Calculated properties

At the r²SCAN level, BaFeN3 (Pmc21) shows a spacing between the uppermost valence band and the next one of like spin of 0.00 eV. According to r²SCAN+U, CeCoF6 (No. 166) has a spacing between the uppermost valence band and the next one of like spin of 0.00 eV. According to r²SCAN, CuPdO3 (No. 2) has a spacing between the uppermost valence band and the next one of like spin of 0.20 eV. According to r²SCAN, VSe (No. 194) has a spacing between the uppermost valence band and the next one of like spin of 0.00 eV. According to r²SCAN+rVV10, K2OsBr4Cl2 (No. 12) has a spacing between the uppermost valence band and the next one of like spin of 0.43 eV. At the r²SCAN+U level, MnFeSbO6 (P42nm) shows a spacing between the uppermost valence band and the next one of like spin of 0.26 eV. At the r²SCAN+U level, Ba2CrMoO6 (No. 139) shows a spacing between the uppermost valence band and the next one of like spin of 0.99 eV. According to r²SCAN+U, KNa2VF6 (No. 14) has a spacing between the uppermost valence band and the next one of like spin of 0.00 eV. According to r²SCAN+rVV10, Ce(NH3)3Cl3 (No. 2) has a spacing between the uppermost valence band and the next one of like spin of 0.08 eV and a depth of the opposite-spin valence-band top below the VBM of 2.95 eV. According to r²SCAN+rVV10, TlCeP2Se6 (No. 14) has a spacing between the uppermost valence band and the next one of like spin of 0.00 eV and a depth of the opposite-spin valence-band top below the VBM of 0.41 eV. At the r²SCAN level, Na2Mn2Se3 (No. 15) shows a spacing between the uppermost valence band and the next one of like spin of 0.00 eV. At the r²SCAN+rVV10 level, Na2OsCl6 (R-3) shows a spacing between the uppermost valence band and the next one of like spin of 0.42 eV.